Calculated properties

[DFT (r2SCAN)] amorphous In-Zn oxide (In:Zn = 5:1), In atom (bonded to 5 O and 1 H; to 5 O without the defect; 1.98 Å from the defect) at interstitial H (charge -1; as H on metal; nearest metals Zn at 1.7 Å, In at 2.0 Å, Zn at 2.5 Å, Zn at 3.2 Å and In at 3.3 Å) (remark: not checked against measurements; a learned potential made the glass; usually not the lowest form at this charge; without the cell's charged background, about 0.2 eV higher per unit of positive charge; with the core hole its sign may differ): In 1s BE shift (initial state only) vs. mean In BE of the defect-free film = -0.28 eV, change in the atom's initial-state In 1s binding energy on introducing the defect = -0.11 eV
[hybrid DFT (HSE06)] wurtzite AlN (P63mc), Ti on Al's site next to Y on Al's site, in its lowest form at each charge (remark: not checked against measurements): hydrostatic strain-induced shift in formation energy for charge state q = +1 at ΔV/V = -1.5%, with EF at the valence band maximum = 300 meV, hydrostatic strain-induced shift in formation energy for charge state q = +1 at ΔV/V = +1.5%, with EF at the valence band maximum = -290 meV, change in defect formation energy at -2% biaxial strain in the (001) plane for charge state +1, with the Fermi level at the VBM = 555 meV, change in defect formation energy at +2% biaxial strain in the (001) plane for charge state +1, with the Fermi level at the VBM = -576 meV, ΔE_form (-1% strain, uniaxial stress ∥ [100], q = +1, EF at VBM, most stable orientation) = 86 meV, ΔE_form (+1% strain, uniaxial stress ∥ [100], q = +1, EF at VBM, most stable orientation) = -106 meV